First-principles data

Task: estimate the r²SCAN+rVV10 result for the Cu5Pt4Co(100) surface (P-1, #2) (8.5 Å thick).
Answer: WF 5.01 eV

Task: estimate the r2SCAN result for a (10-11) thin film of Mo2W3Ta2 (thickness t ≈ 11 Å (ordered-cell indices), Nb substitution at the outermost Ta sites).
Answer: WF 3.78 eV

Task: estimate the r2SCAN result for the Cu2CaSi(10-10) surface (R-3m, #166) (4.7 Å thick).
Answer: WF 3.02 eV

Task: estimate the vdW-DF-cx result for the (101) surface of Ir4Cu (I4/m) (9.6 Å film).
Answer: WF 4.49 eV